Calculated properties

When the reactant complex of the gas-phase oxidative addition Ru(CH2CHCH2)2 + CH4 → RuH(CH2CHCH2)2(CH3) (singlet) is calculated with r2SCAN-D4//ωB97X-D3(BJ) (remark: not checked against measurements), the enthalpy at 298 K with respect to the infinitely separated reactants is -35.3 kJ mol⁻¹.
We ran transition-state theory on r2SCAN+rVV10 on the reaction O-H* + HfCp(NMe2)3 → O-Hf(C5H5)(NMe2)2* + HNMe2 (first ligand exchange) on amorphous InGaZnO4 with 6.9 OH per nm² (1.16 nm² cell) (remark: this method missed its lab check on barriers; a barrierless path may exist; a higher saddle may lie on the way; one patch of a glass that a learned potential made) and found that its base-10 log of the elementary-step rate constant, in s⁻¹, from the adsorbed initial state at 100 °C is -4.3, its base-10 log of the elementary-step rate constant, in s⁻¹, from the adsorbed initial state at 200 °C is -1.0, its base-10 log of the elementary-step rate constant, in s⁻¹, from the adsorbed initial state at 300 °C is 1.1 and its base-10 log of the elementary-step rate constant, in s⁻¹, from the adsorbed initial state at 400 °C is 2.5.